Computed values

We ran rev-vdW-DF2//r2SCAN+rVV10 on the reaction O-Ta(NMe2)4* + H → O-Ta(NMe2)3(NMeCH2)* + H2 (hydrogen abstraction by a radical; following O-H* + Ta(NMe2)5 → O-Ta(NMe2)4* + HNMe2; the grafted Ta is bonded to one O of the surface) on α-cristobalite SiO$_2$(101) with 4.9 single Si-OH groups per nm² (in-plane supercell area 1.63 nm²) (remark: not checked against measurements) and found that its E$_{ads}$ before reaction (negative = bound) is -0.12 eV, its E(separated products) − E(separated reactants) is -0.96 eV, its reaction energy to the adsorbed product state, referenced to the separated reactants, before desorption is -0.99 eV and its product desorption energy is 0.03 eV.

When the reaction SiH4(g) → SiH3* + H* (dissociative adsorption) at the two atoms of the upper terrace's last dimer (bare Si and bare Si) on adsorbate-free Si(001)-2×1 with SB steps in the rebonded configuration (in-plane supercell area 4.73 nm²) is calculated with HSE06-D3(BJ)//r2SCAN+rVV10 (remark: not checked against measurements; the steps were kept buckled, though a level form with spins is lower in some methods), the E$_{ads}$ before reaction (negative = bound) is -0.56 eV and the energy of the product relative to the separated reactants is -2.24 eV.

When the reaction Si-H* + BCl3 → Si-BCl2* + HCl (ligand exchange on a hydrogen-ended surface) on Si0.5Ge0.5(100)-(2×1), with one H on each dimer atom (1.22 nm² cell) is calculated with RPBE//r2SCAN+rVV10 (remark: not checked against measurements; one random arrangement of the alloy), the E$_{ads}$ before reaction (negative = bound) is 0.21 eV, the E(separated products) − E(separated reactants) is 0.80 eV, the reaction energy to the adsorbed product state, referenced to the separated reactants, before desorption is 0.97 eV and the product desorption energy is -0.16 eV.